DFT results

We ran r2SCAN on Nb4GaB2P [P-6m2] and found that its mean imaginary part of the interband dielectric function from 800 to 2500 nm is 33.